First-principles data

Task: estimate the r²SCAN result for a neutral Ga vacancy in gallium aluminum nitride (GaAl2N3) [No. 129] (relative to the pure elements, supercell of 48 atoms).
Answer: formation enthalpy 5.05 eV

Task: estimate the TM result for neutral B at an interstitial site in intermetallic MoIr6Rh [No. 187] (relative to the pure elements, supercell of 24 atoms) (remark: doubtful: it includes the strain energy of another functional's geometry).
Answer: formation enthalpy 1.45 eV

Task: estimate the vdW-DF3-opt2 result for a neutral Zr self-interstitial in hafnium zirconium titanium nitride (HfZr3Ti4N4) [No. 6] (relative to the pure elements, supercell of 24 atoms) (remark: doubtful: it includes the strain energy of another functional's geometry).
Answer: formation enthalpy 4.29 eV

Task: estimate the PBEsol result for a neutral Ni-on-Ag antisite in Ni3AgCu4 [Pmm2] (32-atom cell, from the pure elements).
Answer: formation enthalpy -0.32 eV